| Compound | Space group | Method | V/N [Å³/atom] |
|---|---|---|---|
| TaMo₂S₄ | C2/m | MS-PBEl | 16.6 |